| crystal | symmetry | case | method | result |
|---|---|---|---|---|
| O8Sr3Ta2 | I41/a, #88 | - | r2SCAN | bulk modulus 117 GPa |
| C5S7Sc12 | C2/m, #12 | - | r2SCAN | shear modulus μ 94 GPa; Young's modulus E 226 GPa |
| BaO6PbTi2 | I4mm, #107 | - | r2SCANh | computed E_g 3.1 eV |
| ClH2HgN | Pmma, #51 | - | r2SCAN+rVV10 | E_form -0.5 eV per atom |
| Cd5Cs2Se8Sn | P-42m, #111 | - | r2SCAN+rVV10 | bulk modulus 33 GPa |
| CdGa2Sb4Sn | I-4, #82 | - | HSE06 | computed minimum direct band gap 0.24 eV |
| pyrite-type O2Pb | - | (311) facet | r2SCAN | E_surf 0.8 J m⁻² |
| LiCu2TaS4 | P-42m | temperature: 300 | Boltzmann equation in r2SCAN | Tr(κ_L)/3 at 300 K from DFT (r2SCAN) and the Boltzmann transport equation 5.04 W/mK; r2SCAN phonon thermal conductivity κ_ph in the direction of poorest heat conduction at 300 K 1.97 W/mK; r2SCAN anisotropy ratio (max/min) of the lattice thermal conductivity κ_L at 300 K 3.3; mean relative phonon linewidth at 300 K (r2SCAN) 3.4 %; fraction of the phonon thermal conductivity carried by interband tunneling at 300 K (r2SCAN BTE) 2.27 % |